Simulation summary

dyscrasite (Ag3Sb) (Pmm2, orthorhombic), +2% (100) biaxial strain; DFT (PBE) (remark: doubtful); mean Fermi velocity: 8.086 10⁵ m/s; energy relative to the unstrained cell: 4.934 meV/atom
triiron aluminide (Fe3Al) (Fm-3m, cubic), at 5 gigapascals; r2SCAN meta-GGA; mean Fermi velocity: 3.044 10⁵ m/s; largest spin moment on one atom: 2.532 μB [expt.: Fe3Al (D03, Fm-3m) at ambient pressure: ordered moment 1.46 μB (for Fe, 298 K, A site, neutron diffraction)]
AuCu3-type YSn3 (Pm-3m); optB88-vdW; mean Fermi velocity: 6.755 10⁵ m/s; shear modulus (Hill average): 15.91 GPa; Young's modulus (Hill average): 43.74 GPa; elastic constant C11: 68.68 GPa; elastic constant C12: 53.12 GPa; elastic constant C44: 25.57 GPa
WTaC2 (R-3m, rhombohedral), under uniaxial strain of +2.4% in the [1-100] direction; DFT (PBE); mean Fermi velocity: 6.968 10⁵ m/s; energy relative to the unstrained cell: 8.524 meV/atom; uniaxial stress, positive in tension: 10.24 GPa
Ba2C (R-3m, rhombohedral); r²SCAN+D3(BJ); mean Fermi velocity: 1.599 10⁵ m/s
YSi3 (Pm-3m), at 10 GPa; DFT (PBEsol); mean Fermi velocity: 7.540 10⁵ m/s
SiGe (P6_3/mmc, hexagonal), constrained to the SiSn lattice; DFT (PBEsol) (remark: doubtful); mean Fermi velocity: 10.00 10⁵ m/s
AlSn3 (P4/mmm, tetragonal), constrained to the In3Al lattice; DFT (PBEsol) (remark: doubtful); mean Fermi velocity: 10.15 10⁵ m/s
CsCl-type ZrCu, (111)-plane biaxial strain: +2%, cell clamped out of plane; DFT (PBE); mean Fermi velocity: 2.817 10⁵ m/s
MoWN2 (P3m1, trigonal), +1.5% (10-10) biaxial strain; r2SCAN meta-GGA (remark: doubtful: the k-mesh, or the interpolation on it, may be too coarse); mean Fermi velocity: 3.630 10⁵ m/s
Eu2SeTe (P4/mmm, tetragonal); DFT (PBE); mean Fermi velocity: 1.459 10⁵ m/s; largest spin moment on one atom: 6.791 μB
AgTi2 (I4/mmm, tetragonal), constrained to the Zr2Ag lattice; DFT-LDA; mean Fermi velocity: 3.146 10⁵ m/s
niobium stannide (Nb3Sn) (Pm-3m, cubic), -0.5% (111) biaxial strain; DFT (PBE) (remark: doubtful); mean Fermi velocity: 2.993 10⁵ m/s
CoFe (Pm-3m, cubic), constrained to the FePd lattice; r2SCAN meta-GGA (remark: doubtful); mean Fermi velocity: 7.586 10⁵ m/s; spin polarisation near the Fermi level: 27.59 %
CdAu3 (Fm-3m, cubic); DFT-LDA (remark: doubtful); mean Fermi velocity: 13.87 10⁵ m/s
FeCrSeTe (P3m1, trigonal); DFT-LDA; mean Fermi velocity: 2.871 10⁵ m/s; largest spin moment on one atom: 2.922 μB
Mn2CoNi (P4/mmm); DFT (PBE) (remark: doubtful); mean Fermi velocity: 2.676 10⁵ m/s
SiSn (P6_3/mmc, hexagonal); revTPSS (remark: doubtful); mean Fermi velocity: 10.16 10⁵ m/s
zirconium(III) nitride (ZrN) (P6_3/mmc, hexagonal); DFT (PBE) (remark: doubtful); mean Fermi velocity: 4.572 10⁵ m/s
L12 hafnium trialuminide; r2SCAN meta-GGA (remark: doubtful); mean Fermi velocity: 8.005 10⁵ m/s
Au (Im-3m); AM05; mean Fermi velocity: 14.25 10⁵ m/s; elastic constant C11: 155.2 GPa; elastic constant C12: 156.9 GPa; elastic constant C44: 75.73 GPa
PrLuAgZn (P4mm); r2SCAN meta-GGA; mean Fermi velocity: 1.650 10⁵ m/s
titanium disulphide (TiS2) (P-3m1, trigonal), +0.5% (0001) biaxial strain; DFT-LDA; mean Fermi velocity: 3.452 10⁵ m/s; energy relative to the unstrained cell: 0.492 meV/atom; mean in-plane stress, positive in tension: 0.926 GPa
TaNbAsP (P3m1), +3.6% shear strain between [11-20] and [0001]; SCAN (remark: doubtful); mean Fermi velocity: 3.108 10⁵ m/s
vanadium(IV) selenide (VSe2) (P-3m1, trigonal); r²SCAN+rVV10 (remark: not the ground state; doubtful); mean Fermi velocity: 1.899 10⁵ m/s
GeVCSn (R3m, rhombohedral), at 4 gigapascals; rev-vdW-DF2; mean Fermi velocity: 5.140 10⁵ m/s
PbSiCSn (P3m1, trigonal), constrained to the GeSiCSn lattice; AM05 (remark: doubtful); mean Fermi velocity: 4.202 10⁵ m/s
hafnium(III) nitride (HfN) (P6_3/mmc, hexagonal); DFT (PBE) (remark: doubtful); mean Fermi velocity: 4.945 10⁵ m/s
GaNaOS (P3m1, trigonal); PW91 (remark: doubtful); mean Fermi velocity: 3.152 10⁵ m/s
AlCuAg2 (P3m1, trigonal), ε = +1.6% along [11-20], all other strain components zero; DFT (PBEsol) (remark: doubtful); mean Fermi velocity: 9.112 10⁵ m/s
InIr3 (Pm-3m, cubic); DFT-LDA (remark: doubtful); mean Fermi velocity: 3.196 10⁵ m/s
FeMnVTi (P4mm, tetragonal); DFT (PBE); mean Fermi velocity: 3.663 10⁵ m/s